First-principles data

r²SCAN run on CsTa2WTeSe3S2 (P1) finished: calculated band-gap energy = 0.0 eV
r²SCAN run on tetragonal TiCr2(1 0 3) slab (#139) finished: surface formation energy = 2.3 J/m²
r²SCAN run on orthorhombic K2Ca9Ni6Ru18P24 (#21) finished: ρ_calc = 5.57 g cm⁻³, decomposition energy (negative if stable) = 68 meV per atom, E_coh per atom = 4.98 eV/atom, DOS(E_F) = 0.40 per eV per atom
r2SCAN+U+rVV10 run on triclinic Na2CuCr2O8(0 0 1) slab (#2) finished: surface formation energy = 0.3 J/m²
r²SCAN run on triclinic Ag3V(SO4)3(1 1 0) slab (#2) finished: ionization potential (IP) = 5.9 eV
r²SCAN run on orthorhombic Bi2HgO2SeS (#25) finished: formation enthalpy = -0.8 eV/atom
r²SCAN run on monoclinic Ni3W7O20 (#12) finished: incompressibility = 247 GPa
HSE06 run on K2MgTiO4 (Pca21) finished: calculated band-gap energy = 5.8 eV
r²SCAN run on monoclinic LiIrO3 (#12) finished: maximum local moment m_max = 0.75 μ_B, net magnetization = 0.00 T, energy of the lowest non-ferromagnetic order relative to the ferromagnetic state = -25 meV per magnetic atom
r2SCANh run on monoclinic Mn11IrSe12 (#12) finished: ρ_calc = 6.09 g cm⁻³, decomposition energy (negative if stable) = 80 meV per atom
r²SCAN run on trigonal CsZr27Bi18N18 (#156) finished: total magnetic moment per atom = 0.0 μ_B/atom
r²SCAN run on rhombohedral Al3RuO6 (#146) finished: calculated minimum direct band gap = 0.58 eV
the study of doping limits (r2SCAN, against HSE06's band edges) run on monoclinic LiAgZnGeO4 (#7) finished: lowest Fermi level attainable by p-type doping, referenced to the VBM = 0.92 eV, n-type Fermi-level pinning position below the conduction band edge = 0.76 eV, lesser of the p-type doping limit above E_V and the n-type doping limit below E_C = 0.76 eV
r²SCAN run on tetragonal Cu16Zn8Ge7TeS32 (#81) finished: ρ_calc = 4.42 g cm⁻³, decomposition energy (negative if stable) = 35 meV per atom, E_coh per atom = 3.62 eV/atom
r²SCAN run on monoclinic In5Nb12O32 (#10) finished: formation enthalpy = -2.6 eV/atom
rev-vdW-DF2 run on rhombohedral BO (#166) finished: sliding barrier ΔE_slide = 2.97 meV/Å^2, interlayer sliding barrier (at the harder gap if there are two) = 2.97 meV/Å^2
r²SCAN run on tetragonal Y8ZrN11 (#99) finished: weighted surface energy γ̄ (Wulff shape) = 0.56 J/m², area fraction of the dominant facet family in the Wulff shape = 61 %, equilibrium crystal shape (ECS) flatness = 3.11, Wulff shape elongation = 1, sphericity of the equilibrium crystal shape = 0.69, energy of formation of a 5 nm nanocrystal = -1.599 eV/atom
HSE06 run on orthorhombic KAlOS (#64) finished: calculated minimum direct band gap = 4.46 eV
r²SCAN run on rhombohedral NaHf3TaC3Se2 (#160) finished: shear elastic modulus = 93 GPa, Young's modulus E = 229 GPa
r²SCAN run on orthorhombic ScHf2IrGeSi (#63) finished: total magnetic moment per atom = 0.0 μ_B/atom
r²SCAN run on tetragonal Sc5Ir3 (#130) finished: total magnetic moment per atom = 0.0 μ_B/atom
HSE06 run on monoclinic MgZn8GeF20 (#12) finished: calculated E_gap with SO coupling = 4.64 eV, ρ_calc = 4.59 g cm⁻³, decomposition energy (negative if stable) = 38 meV per atom
r²SCAN run on monoclinic BeZrI6 (#8) finished: formation enthalpy = -0.9 eV/atom
HSE06 run on BaBeHF3 (Pnma) finished: calculated band-gap energy = 7.4 eV